Simulation summary

compound & space group & functional & E(VB) − E(VB−1) in the spin channel of the valence-band maximum [eV] \\
\hline
OsLi2KBr8 & No. 2 & r2SCAN+rVV10 & 0.06 \\